According to r2SCAN on HSE06 geometries, the complex formed by S substituting for C and a Si-site vacancy in 4H-SiC [P63mc] (4H polytype, charge +1, spin 3/2, on the hexagonal site of Si and the quasi-cubic site of C, about Cs symmetry, nucleus: C with 3 Si at 1.84 to 1.85 Å, with the most spin, mean of 3 alike) (remark: a state with opposed spins is lower; the ground state is unsure) has a Voronoi atomic spin population ρ of 0.739 electrons.
At the DD-PBE0 on HSE06 geometries level, the complex formed by S substituting for O and W substituting for Hf in monoclinic HfO2 [P21/c] (charge -1, spin 3/2, on the O site with 3 Hf at a mean 2.08 Å, about C1 symmetry, nucleus: Hf with 7 O at 2.05 to 2.31 Å, 3.13 Å from the atom with the most spin) shows a Voronoi atomic spin population ρ of 0.006 electrons.